According to DFT (r2SCAN), a complex of a P-for-Si substitution and a P-for-Si substitution in alpha-quartz SiO₂ (spin magnetic moments of 1 and 0 μB in charge states -1 and -2, respectively, metastable in charge state -2) (remark: one charge is never the lowest (negative U); it has rearranged away from the named sites; one vibration describes it poorly; such barriers missed their lab check, and real ones can be far lower) has a classical electron trapping barrier from configuration-coordinate potential energy curves, defect charge -1 before capture of 0.30 eV, a Marcus-theory energy barrier to electron capture, initial charge -1 of 0.17 eV and a Marcus barrier height for hole trapping at the defect with charge -2 of 1.47 eV.

At the HSE06 ΔSCF on r2SCAN+rVV10 geometries level, a surface O atom (bonded to 2 Hf, and to Si of the adsorbate; level with the adsorbate-free surface's top heavy atom) beside intact adsorbed Si2H6 on bare (1̄11) surface of monoclinic HfO₂ (adsorption density 0.76 nm⁻²) (remark: its lab check passed, but had no case like this; at best metastable, as a reacted form is lower) shows an EB(O 1s) (adsorbate-free surface E_vac = 0, calibrated to one experimental line) of 535.38 eV and an O 1s core-level shift with respect to the substrate line of -0.11 eV.